Computed values

| crystal | functional | a-axis length [Å] |
|---|---|---|
| cubic Rb₂TeI₆ | vdW-DF-cx | 11.552 |